amorphous Ga-Zn oxide (Ga:Zn = 1:5), O atom (bonded to 3 Ga; 3.79 Å from the defect) at interstitial H (charge -1; as a hydroxyl; nearest metals Zn at 2.4 Å, Ga at 2.4 Å, Zn at 2.5 Å, Zn at 2.7 Å and Zn at 2.7 Å)
functional: r2SCAN
remark: such values missed their lab check; a learned potential made the glass; metals trap two of the electrons, and in HSE06 such forms are almost never as stable as charge +1; includes a lasting rearrangement of the glass
¹⁷O quadrupole coupling constant (C_Q): 5.29 MHz
quadrupole asymmetry parameter η: 0.33